First-principles data

## Ba2Ag2Zn3 (C2/m, No. 12)
r2SCAN meta-GGA results
R at λ = 450 nm: 55 %
R at λ = 550 nm: 56 %
R at λ = 633 nm: 62 %
R at λ = 650 nm: 62 %

## Tc2Ru5Ir (Amm2, No. 38)
r2SCAN meta-GGA results
R at λ = 450 nm: 72 %
R at λ = 550 nm: 69 %
R at λ = 633 nm: 65 %
R at λ = 650 nm: 64 %

## TlSr4Al2O9 (I4/mmm, No. 139)
r2SCAN meta-GGA results
R at λ = 450 nm: 11 %
R at λ = 550 nm: 7 %
R at λ = 633 nm: 13 %
R at λ = 650 nm: 12 %

## La6InSb (P4/mmm, No. 123)
r2SCAN meta-GGA results
R at λ = 450 nm: 53 %
R at λ = 550 nm: 63 %
R at λ = 633 nm: 68 %
R at λ = 650 nm: 69 %